Simulation summary

## Y3Sc2InN6, (010) film, about 7 Å thick ({110} on the underlying tetragonal axes), with La for the outermost Y
PBEsol results
calculated band gap: 0.42 eV

## Al₂GaO₁₂P₃ [C2]
SevenNet-0 (machine-learned potential) results
energy of mixing from GaPO4 and AlPO4 in the P3121 structure: 0.438 meV/atom

## LiNbO3-type ZnGeO3 [R3c], (11-20) surface, 5.0 Å film
PBEsol+D3 results
remark: doubtful: it includes the strain energy of another functional's geometry
surface energy: 1.57 J/m²

## MoO₁₂W₃ [P4], N(O) defect (site 6 of 6), dopant: N, 8.33%
PBE results
calculated gap between filled and empty levels: 0.000 eV

## AsGa, Te(As) defect, 1/16 substitution
SCAN results
remark: doubtful: it includes the strain energy of another functional's geometry
substitution energy: 1.20 eV

## Mo₄NbY [F4̄3m], neutral Y(Nb) defect, calculated in a cell of 24 atoms
PBEsol results
density of states within about 0.4 eV of the Fermi level: 0.722 states/eV per atom

## MoN [P3m1], P(N) defect, 1/18 substitution
LDA results
remark: doubtful: it includes the strain energy of another functional's geometry
substitution energy: 1.72 eV

## AuGe₂Ru (100) [Pmn2₁], d_slab = 5.5 Å
PBEsol results
surface energy: 1.40 J/m²

## Mg₂S₃Se₃SnZn₃ [P31m]
PBE results
remark: doubtful: the cell and its end members may not have kept one structure
energy of mixing from MgZnSSe and SnZnSSe in the P3m1 structure: 54.35 meV/atom

## Ge2SiN4 [P21/m], (010) surface, 7.5 Å film
PET-MAD-S 1.6 (machine-learned potential) results
surface energy: 2.50 J/m²

## Al₄Ni₃Pt [R3], Ga(Al) defect (next to 6 Al, 6 Ni and 1 Pt), dopant: Ga, 25%
r2SCAN results
density of states within about 0.4 eV of the Fermi level: 0.252 states/eV per atom

## Cd₂HgS₂Te (112̄0) [P3m1], d_slab = 6.4 Å
HSE03 results
ionization potential: 5.84 eV